Simulation summary

Task: estimate the LDA result for ScAl4GaN6 (space group P3m1).
Answer: electron effective mass 0.96 m_e